Computed values

Within binary-encounter-Bethe (BEB) theory on G0W0 levels//ωB97X-D3(BJ), gaseous C2F6 (name: hexafluoroethane) (remark: this method missed its lab check) is found to have a maximum of the total ionization cross section σ_ion(E) for electron collisions of 9.59 Å².